Computed values

Q: What does r²SCAN give for orthorhombic PtInGa$_{2}$ (Cmcm)?
A: The unscreened plasma energy of free electrons is 5.44 eV, the least unscreened plasma energy over polarisations is 4.88 eV, the lowest plasmon is 14.64 eV, the plasmonic quality −ε1/ε2 at 633 nm is 0.10, the sunlight absorbed by an opaque piece is 34 % and the daylight through a 10 nm film is 12 %.

Q: What does r²SCAN give for monoclinic Mg$_{3}$Au$_{2}$Zn$_{4}$ (C2/m)?
A: The unscreened plasma energy of free electrons is 7.25 eV, the least unscreened plasma energy over polarisations is 6.42 eV, the lowest plasmon is 10.94 eV, the plasmonic quality −ε1/ε2 at 633 nm is 1.0, the sunlight absorbed by an opaque piece is 21 % and the daylight through a 10 nm film is 23 %.

Task: estimate the r2SCAN+rVV10 result for orthorhombic La$_{2}$RhS (Cmcm).
Answer: unscreened plasma energy of free electrons 3.57 eV, least unscreened plasma energy over polarisations 1.22 eV, lowest plasmon 11.75 eV, sunlight absorbed by an opaque piece 47 %, daylight through a 10 nm film 37 % and width of hyperbolic range 0.00 eV

Q: What does r²SCAN give for orthorhombic La$_{2}$NiGe$_{3}$ (Pmm2)?
A: The unscreened plasma energy of free electrons is 2.30 eV, the least unscreened plasma energy over polarisations is 2.22 eV, the lowest plasmon is 13.71 eV, the sunlight absorbed by an opaque piece is 48 %, the daylight through a 10 nm film is 28 % and the width of hyperbolic range is 0.00 eV.

Task: estimate the r²SCAN result for rhombohedral Au$_{2}$InBi (R$\bar{3}$m).
Answer: unscreened plasma energy of free electrons 8.63 eV, least unscreened plasma energy over polarisations 8.31 eV, lowest plasmon 9.83 eV, plasmonic quality −ε1/ε2 at 633 nm 1.5, sunlight absorbed by an opaque piece 17 % and daylight through a 10 nm film 21 %

Task: estimate the r²SCAN result for orthorhombic La$_{3}$Pt$_{2}$Ag$_{2}$Ge$_{4}$ (Immm).
Answer: unscreened plasma energy of free electrons 3.66 eV, least unscreened plasma energy over polarisations 3.01 eV, lowest plasmon 13.68 eV, sunlight absorbed by an opaque piece 49 %, daylight through a 10 nm film 36 % and width of hyperbolic range 0.00 eV

Q: What does r²SCAN give for hexagonal ruthenium metal (Ru) (P6$_{3}$/mmc)?
A: The unscreened plasma energy of free electrons is 8.53 eV, the least unscreened plasma energy over polarisations is 7.98 eV, the lowest plasmon is 10.55 eV, the plasmonic quality −ε1/ε2 at 633 nm is 0.48, the sunlight absorbed by an opaque piece is 23 % and the daylight through a 10 nm film is 6 %.

Task: estimate the r²SCAN result for monoclinic Ba$_{2}$Pt$_{6}$ZnAs (C2/m).
Answer: unscreened plasma energy of free electrons 3.06 eV, least unscreened plasma energy over polarisations 1.84 eV, lowest plasmon 11.41 eV, sunlight absorbed by an opaque piece 48 %, daylight through a 10 nm film 24 % and width of hyperbolic range 0.00 eV

Q: What does r²SCAN give for tetragonal Zr$_{2}$TiAgC (P4/mmm)?
A: The unscreened plasma energy of free electrons is 3.35 eV, the least unscreened plasma energy over polarisations is 3.08 eV, the lowest plasmon is 9.84 eV, the sunlight absorbed by an opaque piece is 51 %, the daylight through a 10 nm film is 24 % and the width of hyperbolic range is 0.00 eV.

Q: What does r²SCAN give for YMg5Sn6 (C2/m)?
A: The unscreened plasma energy of free electrons is 5.43 eV, the least unscreened plasma energy over polarisations is 3.13 eV, the lowest plasmon is 12.94 eV, the plasmonic quality −ε1/ε2 at 633 nm is 0.29, the sunlight absorbed by an opaque piece is 30 % and the daylight through a 10 nm film is 18 %.

Task: estimate the r2SCAN+rVV10 result for Ac4AlTe3 (Pm-3m).
Answer: unscreened plasma energy of free electrons 2.77 eV, lowest plasmon 11.15 eV, sunlight absorbed by an opaque piece 56 %, daylight through a 10 nm film 54 % and mean interband ε2 from 800 to 2500 nm 22

Q: What does r²SCAN give for monoclinic Pd$_{3}$Cu$_{4}$Au$_{2}$ (C2/m)?
A: The unscreened plasma energy of free electrons is 5.88 eV, the least unscreened plasma energy over polarisations is 5.14 eV, the plasmonic quality −ε1/ε2 at 633 nm is 0.55, the sunlight absorbed by an opaque piece is 33 %, the daylight through a 10 nm film is 28 % and the width of hyperbolic range is 0.00 eV.